Calculated properties

A-type lanthana, Si incorporated on the La sublattice adjacent to N incorporated on the O sublattice, charge +1, spin 1/2, on the O site with 6 La at a mean 2.73 Å, about Cs symmetry, nucleus: La with 6 O at 2.37 to 2.68 Å and 1 N at 2.69 Å, 2.69 Å from the atom with the most spin, mean of 2 alike
functional: HSE06 hybrid DFT
remark: this charge is never the stable one; the isotropic part lacks core polarization
isotropic ¹³⁹La hyperfine coupling a: -16.2 MHz
axial ¹³⁹La hyperfine coupling b (A∥ = a + 2b): 3.08 MHz

W at the coincidence interface between Ir(111) and bilayer graphene, substituting on the most open Ir site, one solute atom per 0.83 nm², matched at 13:16 surface cells, rotated by 13.9°, graphene strained by -0.5% and -0.5%
functional: r²SCAN+rVV10
remark: not checked against measurements; an idealized interface, with no sites tried inside the graphene
segregation energy from a substitutional site in bulk Ir (negative if bound): 0.52 eV

a shorted capacitor of wurtzite Al0.67Sc0.33N (0001) between Mo(110) electrodes, 8 cation planes thick, ordered alloy with zigzag chains of the rarer cation, bcc Mo strained to fit the film, single domain, with Mg in place of all the outermost cations at its top interface, at the bottom electrode
functional: LDA on r²SCAN+rVV10 geometries
remark: the same calculation in r2SCAN+rVV10 missed its lab check; an interface reacted; includes any change in the interface's bonding
change in the electron barrier on polarization switching (pointing away from the electrode minus toward it): -0.45 eV

clean nickel (111) surface, ordered monolayer of the amine C10H6F17N (R-NH2 → RNH2*, R = 1H,1H,2H,2H-perfluorodecyl)
functional: optB88-vdW on rev-vdW-DF2 geometries
remark: not checked against measurements; a small difference, which magnifies errors
reaction energy per added molecule (on going from 2.40 to 2.75 per nm², negative if favourable): -1.5 eV
reaction energy per added molecule (on going from 2.75 to 3.21 per nm², negative if favourable): -2.4 eV

near-interfacial oxygen vacancy in the HfO2/Si(001) system, 1.1 Å into the amorphous HfO2 from interface 1, the upper (001) face of Si against HfO2, total charge 0, reaction: the O vacancy + H2 → 2 H on its cations
functional: r2SCAN meta-GGA
remark: one path at one site in one model; the bonds that change differ from those named; more than one step, with one saddle converged; not checked against measurements
reverse barrier: 1.03 eV

o-hafnia (Pca2_1), W incorporated on the Hf sublattice, charge -2, spin 1, about C1 symmetry, nucleus: W with 6 O at 2.09 to 2.32 Å and 1 Hf at 2.88 Å, part of the defect and with the most spin
functional: HSE06 hybrid DFT
remark: transition-metal guests' couplings missed their lab check; this charge is never the stable one; much of the isotropic part may be the PAW potential's error; the PAW potential made test molecules' isotropic parts too large; the electron may be partly the host's own; the orbital term is left out, and may be large; the isotropic part lacks core polarization; in a test radical the isotropic part was over 25% off the all-electron value
principal ¹⁸³W hyperfine value (smallest in size): -134 MHz
principal ¹⁸³W hyperfine value (middle in size): -150 MHz
principal ¹⁸³W hyperfine value (largest in size): -161 MHz

Ni-segregated Ru(0001)/TiN(001) coincidence interface, one solute atom per 1.01 nm², matched at 16:11 surface cells, rotated by 4.3°, TiN strained by 3.1% and -0.2%
functional: RPBE
remark: not checked against measurements; an idealized interface, with no sites tried inside the TiN
segregation energy from a substitutional site in bulk Ru (negative if bound) (most stable site): -1.09 eV

SiO2 (amorphous, 4.1 surface F per nm²), F atom (bonded to Hf; one of 4 alike) of intact adsorbed HfF4, coverage 0.69 per nm²
functional: r²SCAN ΔSCF on r²SCAN+rVV10 geometries
remark: not checked against measurements; one small patch, and a learned potential made the glass; the surface is metastable, as it has a lower form
core-level F 1s binding-energy shift (relative to F bonded to Hf in gaseous HfF4): -1.61 eV
initial-state part of the F 1s shift (relative to F bonded to Hf in gaseous HfF4): -0.41 eV
final-state (screening) part of the F 1s shift (relative to F bonded to Hf in gaseous HfF4): -1.20 eV

Ru(PF3)5 on PF3-precovered Ru(0001) (1.9 PF3/nm²), 1.59 nm² cell
functional: RPBE//rev-vdW-DF2
remark: the same calculation in rev-vdW-DF2 missed its lab check on clean surfaces
adsorption energy (negative if bound): 0.46 eV
change in adsorption energy from the clean surface (positive if weaker): 0.05 eV

wurtzite ZnO co-doped with Li (8.33% of cation sites) and B (8.33% of cation sites), stress-free, one quasi-random Zn40Li4B4O48 cell
functional: HSE06 on r²SCAN+rVV10 geometries
remark: this method missed its lab check
calculated band gap (counting any defect levels): 2.68 eV

a regular Hf-O bond near the interface of orthorhombic Hf0.5Zr0.5O2(100) on amorphous Al2O3, 0.0 Å into the amorphous Al2O3 from interface 1, total charge 0, reaction: among the atoms of Hf-O + H2, a step that breaks Hf-O and H-H and forms Zr-H, Al-H and O-H
functional: HISS
remark: one path at one site in one model; a more direct path may be much lower; more than one step, with one saddle converged; not checked against measurements
energy of the transition state relative to the neutral site alone and H2 in the gas: 2.27 eV

Fe(110) with an adatom, reaction Fe(hfac)* + Hhfac(g) → Fe(hfac)2* + 0.5 H2(g) at the added Fe atom (originally bonded to 4 Fe), 1.44 nm² cell
functional: RPBE//r²SCAN+rVV10
remark: not checked against measurements; crowded by its periodic images
reaction energy of the ligand's uptake: -0.79 eV

substitutional Lu on the W site in freestanding 2H-WSe2 monolayer
functional: HSE06 hybrid DFT
remark: a further charge may be stable
most stable charge with Fermi level in mid gap: -1 e
highest stable charge: 0.00 e
lowest stable charge: -2 e

I-doped 2H-MoSe2 (P63/mmc, 6.25% of Se sites substituted, 2.0×10²¹ cm⁻³), bulk layered crystal, periodic array of neutral dopants, at the undoped r2SCAN+rVV10 lattice, no spin-orbit coupling
functional: TASK on r²SCAN+rVV10 geometries
remark: the same calculation in HSE06 missed its lab check
calculated change in the band gap on doping (between the host-like band edges): -0.192 eV

interstitial O in amorphous In-Zn-O with an In/Zn atomic ratio of 1/2
functional: HISS
remark: a learned potential made the glass; not checked against measurements, and a related check on crystals missed
standard deviation over sites of the transition level above valence band (0/-2): 0.24 eV

Al2O3(1-102) (α phase, clean surface), C atom (bonded to H and 2 C; one of 3 alike) of intact adsorbed pyridine, coverage 0.82 per nm²
functional: r²SCAN on r²SCAN+rVV10 geometries
Bader charge of C (ground state): -0.03 e
Bader charge of C (with the core hole, counting its charge): -1.25 e
adsorbate's gain of Bader electrons with the core hole (which overstates the charge transfer): 0.12
range of the initial-state C 1s shifts over the like atoms (highest less lowest): 0.33 eV

monoclinic zirconium dioxide (P2_1/c), Nb incorporated on the Zr sublattice adjacent to Hf incorporated on the Zr sublattice, charge -1, spin 1, about C1 symmetry, nucleus: Hf with 7 O at 2.06 to 2.25 Å, part of the defect, 4.06 Å from the atom with the most spin
functional: PBEsol on HSE06 geometries
net spin on the atom (in its Voronoi cell): 0.007 electrons

amorphous In-Zn-O with In:Zn = 1:5, O atom (bonded to 3 Zn; to 4 Zn without the defect; 3.88 Å from the defect) at an O vacancy (charge +2; the missing O was bonded to 4 Zn; nearest metals Zn at 1.7 Å, Zn at 2.4 Å, Zn at 2.7 Å, Zn at 2.9 Å and In at 3.1 Å)
functional: LAK on r²SCAN geometries
remark: such values missed their lab check; a learned potential made the glass; includes a lasting rearrangement of the glass
quadrupole coupling C_Q of ¹⁷O: 3.28 MHz

Ga2In≡As• dangling-bond center near the Al2O3/In0.5Ga0.5As(110) interface, 1.1 Å into the In0.5Ga0.5As from interface 2, the lower (110) face of In0.5Ga0.5As against Al2O3, total charge 0, reaction: As-H → bare As + H in a nearby bond
functional: r²SCAN + harmonic transition-state theory
remark: one path at one site in one model; the products have a lower arrangement; only H's modes are counted; no tunnelling; not checked against measurements
kinetic isotope effect on the reverse rate, hydrogen over deuterium (at 125 °C): 2.4
kinetic isotope effect on the reverse rate, hydrogen over deuterium (at 400 °C): 1.8

SiC (P63mc), P on C's site at the Si core of the Frank partial of vacancy type, 4H polytype, Burgers vector 1/4[0001], line along ⟨11-20⟩, fault plane (0001), lowest core structure found, one defect per 12.3 Å of line
functional: HSE06 on r²SCAN geometries
remark: the same calculation in r2SCAN missed its lab check in Si
binding energy to the dislocation (positive if they attract, charge +1): 2.17 eV

OH on Cl- and NH-terminated β-Si3N4(0001) (6.0 and 6.0 per nm², respectively), coverage 0.67 per nm², reacted: its O on 1 Si, Cl came loose from the slab, and in the surface 1 Si-Cl bond opened
functional: rev-vdW-DF2//r²SCAN+rVV10
remark: not checked against measurements; other products may be lower
reactive adsorption energy from the gas (negative if exothermic): -1.81 eV

ZnF2(110), ligand transfer F* + AlCl(CH3)2 → Cl* + AlF(CH3)2, which hands Cl to a top Zn atom (originally bonded to 5 F; already with 1 Cl in place of as many F), 1.65 nm² cell
functional: r²SCAN+rVV10
remark: this method missed its lab check on barriers; a higher saddle may lie on the way; a lower path may exist; other bonds change too; the product has a lower form
overall barrier (largest rise from any state to a later one, desorption included): 2.67 eV

HI on Ir(111) at an initial Cp coverage of 1.9 nm⁻², 1.61 nm² cell
functional: optB88-vdW//rev-vdW-DF2
remark: the same calculation in rev-vdW-DF2 missed its lab check on clean surfaces; the layer rearranges into a lower form than its reference
adsorption energy (negative if bound): -0.54 eV

amorphous Ga2O3 with one added Ir atom, charge +2, mean over cells
functional: PBEsol on r²SCAN geometries
remark: not checked against measurements; a learned potential made the glass; charge or spin leaves the guest in some cells; a lower path may be missing; the glass settles at the lowest site, which raises the barrier
barrier to migrate 10 Å from its lowest site: 4.11 eV

wurtzite AlN co-doped with Zn (16.7% of cation sites) and Ti (16.7% of cation sites), (0001) film at +2% biaxial strain, one quasi-random Al32Zn8Ti8N48 cell, uniform polarization reversal through the layered hexagonal structure
functional: DFT-LDA
remark: not checked against measurements
switching barrier: 166.5 meV per formula unit
energy of the reversed state relative to the start, with the dopants left in place: -2.6 meV per formula unit

O vacancy filled by one H in amorphous In-Al-Zn oxide, In:Al:Zn atomic ratio 3:1:2, charge +1, with H bonded to In at 1.87 Å, Zn at 1.89 Å, and 2.68 Å from the nearest O
functional: r2SCAN meta-GGA
remark: a learned potential made the glass; this method's wavenumbers just missed their lab check
highest harmonic wavenumber of H: 1363 cm-1
Bader charge of H: -0.45 e

zircon-type ZrSiO4, interstitial H atom, net spin 1 μB at charge 0 and 0 μB at charge -1, in a metastable form at charge 0
functional: DD-r²SCAN
remark: one charge is never the lowest (negative U)
mass-weighted displacement ΔQ between the charge states (0/-1): 2.74 amu^½ Å
largest displacement of an atom between the charge states (0/-1): 0.73 Å

amorphous InGaZnO_x (In/Ga/Zn molar ratio 10/1/1), Ga atom (with a share of the trapped electrons; neighbours O at 1.87, 1.88 and 1.89 Å; nearest metal In at 2.76 Å; 1.61 Å from the defect) at an O vacancy with one H 2.5 Å away (charge -1; as H on metal; the missing O was bonded to 2 In and 1 Ga; the metals nearest to the vacant site are In at 1.4 Å, Ga at 1.6 Å, In at 2.2 Å, In at 3.2 Å and In at 3.5 Å)
functional: r2SCAN meta-GGA
remark: such values missed their lab check; a learned potential made the glass; metals trap two of the electrons, and in HSE06 such forms are almost never as stable as charge +1
quadrupole coupling C_Q of ⁷¹Ga: -13.8 MHz
field-gradient asymmetry η: 0.54

near-interface oxygen vacancy in the Al2O3/In-terminated InAs(001) stack, 3.2 Å into the amorphous Al2O3 from interface 2, the lower cation-terminated (001) face of InAs against Al2O3, at a site bonded to 3 Al, Fermi level at the VBM of InAs, against O2 molecules
functional: r2SCAN meta-GGA
remark: one site in one model; a nearby site is lower; a lower state of another sort isn't counted; not checked against measurements
formation energy (charge 0): 6.47 eV

silicon nitride wet-etch step in which H2O cleaves the Si-N bond of the model cluster Si(NH2)2(OH)-NHSiH3 in aqueous solution, 1 further explicit water, in pure water, associative path
functional: DLPNO-CCSD(T)/CBS//B3LYP-D4 plus ωB97M-V/SMD solvation
remark: this method missed its lab check
Gibbs energy of the product complex relative to the separated reactants (25 °C): -29.8 kJ/mol

Nb_Hf near the a-HfO2/a-SiO2 interface, 0.2 Å into the amorphous HfO2 from interface 2, at a site bonded to 7 O
functional: r2SCAN meta-GGA
remark: one site in one model; one charge is only metastable; the glass itself may hold the carrier; includes a wider rearrangement of the stack; not converged with the cell's size; the same calculation in HSE06 missed its lab check
transition level above valence band of amorphous HfO2 (-3/-4): 4.64 eV

(0001) LaF3, ligand transfer F* + AlCl(CH3)2 → Cl* + AlF(CH3)2, which hands Cl to a top La atom (originally bonded to 9 F; already with 1 Cl in place of as many F), 1.33 nm² cell
functional: RPBE//r²SCAN+rVV10
remark: not checked against measurements; other bonds change too; the ligand ends on another atom
reaction energy (from the separated reactants to the separated products): -0.13 eV